Calculated properties

compound  space group  system  theory  remark  result
Mg4ZnGa  -  (110)-oriented slab, thickness: approx. 12 Å  DFT-HSE06  doubtful  N(E) within ~0.2 eV of EF 0.380 states/eV per atom
MgPt2Al  P4/mmm  (110) surface, 6.1 Å film  DFT-PBEsol  -  N(E) within ~0.2 eV of EF 0.457 states/eV per atom
HfRu2Ge(110) surface  Fm-3m, #225  4.4 Å thick film  DFT-r2SCAN  -  N(E) within ~0.2 eV of EF 0.639 states/eV per atom
Ir4CoAl5  P4/mmm, #123  -  DFT-PBEsol  -  N(E) within ~0.2 eV of EF 0.229 states/eV per atom; DOS spin polarization near EF 2.98 %; largest atomic spin magnetic moment 0.366 μB
Zr4CN3(11-20) surface  P-3m1, #164  8.0 Å thick film  DFT (LDA)  -  N(E) within ~0.2 eV of EF 0.604 states/eV per atom
PtSnTe(100) surface  Pca21, #29  9.7 Å thick film  DFT-r2SCAN  -  N(E) within ~0.2 eV of EF 0.316 states/eV per atom
Ca3Mg3In2Ga(10-10) surface  P-62m, #189  20.6 Å thick film  DFT (LDA)  doubtful  N(E) within ~0.2 eV of EF 0.585 states/eV per atom
CoAu5In4(010) surface  Cm, #8  8.8 Å thick film  DFT-HSE06  -  N(E) within ~0.2 eV of EF 0.296 states/eV per atom; DOS spin polarization near EF -5.41 %; largest atomic spin magnetic moment 2.003 μB
Sc4Ir2Si  -  (0001)-oriented slab, around 15 Å in thickness, indices relative to the ordered structure's axes, outermost Sc exchanged for Y  DFT-HSE06  -  N(E) within ~0.2 eV of EF 0.428 states/eV per atom
Pd2CuAl(100) surface  I4/mmm, #139  6.0 Å thick film  DFT-PBEsol  doubtful  N(E) within ~0.2 eV of EF 0.294 states/eV per atom
Sr4AuGa  P4/mmm, #123  -  DFT-PBEsol  -  N(E) within ~0.2 eV of EF 0.913 states/eV per atom; Hill-averaged shear modulus GH 13.14 GPa; Young's modulus (Voigt–Reuss–Hill average) 33.02 GPa; second-order elastic constant C11 52.53 GPa; second-order elastic constant C12 10.86 GPa; second-order elastic constant C13 13.87 GPa
LaAg4Al2  -  (100)-oriented slab, around 10 Å in thickness, indices relative to the ordered structure's axes, outermost Ag exchanged for Au  DFT-r2SCAN  doubtful  N(E) within ~0.2 eV of EF 0.500 states/eV per atom
TaMoO4  Cmmm  (100) surface, 3.5 Å film  DFT-PBEsol  -  N(E) within ~0.2 eV of EF 0.718 states/eV per atom
Pt8Te  I4/mmm  (001) surface, 7.9 Å film  DFT-PBEsol  -  N(E) within ~0.2 eV of EF 1.173 states/eV per atom
ZrTiMo2C4  C2/m, #12  -  DFT-r2SCAN  -  N(E) within ~0.2 eV of EF 0.316 states/eV per atom
V6Mo2Mn(010) surface  C2/m, #12  8.5 Å thick film  MS-B86bl  -  N(E) within ~0.2 eV of EF 1.028 states/eV per atom
La6Co2N  C2/m  (110) surface, 11.2 Å film  DFT-PBEsol  -  N(E) within ~0.2 eV of EF 1.022 states/eV per atom
HfZrC  P3m1  -  DFT-HSE06  -  N(E) within ~0.2 eV of EF 0.456 states/eV per atom; average Fermi velocity 4.219 10⁵ m/s
MoIr2  Pnma  (100) surface, 7.1 Å film  HSEsol  -  N(E) within ~0.2 eV of EF 0.768 states/eV per atom
Ta3Ag2  -  (110) film, about 7 Å thick, with Cu for the outermost Ag  DFT-PBEsol  -  N(E) within ~0.2 eV of EF 0.725 states/eV per atom
TaFeB4(11-20) surface  P6/mmm, #191  4.6 Å thick film  DFT-r2SCAN  doubtful: the cells may be in different spin or electronic states, so their differences needn't come from the stated change  N(E) within ~0.2 eV of EF 0.271 states/eV per atom
YZrAs  P4/nmm  (100) surface, 8.1 Å film  AM05  -  N(E) within ~0.2 eV of EF 1.209 states/eV per atom
LuSn2  -  (001)-oriented slab, thickness: approx. 8 Å  DFT-PBEsol  -  N(E) within ~0.2 eV of EF 0.516 states/eV per atom
V2CuGa(010) surface  P21/m, #11  9.4 Å thick film  DFT (LDA)  -  N(E) within ~0.2 eV of EF 0.790 states/eV per atom